Simulation summary

Formula & Symmetry & Theory & DOS(E$_{F}$) (with SOC) [per eV per atom] \\
\hline
SrPt2GaSn & P21/m & DFT (r2SCAN) & 0.55 \\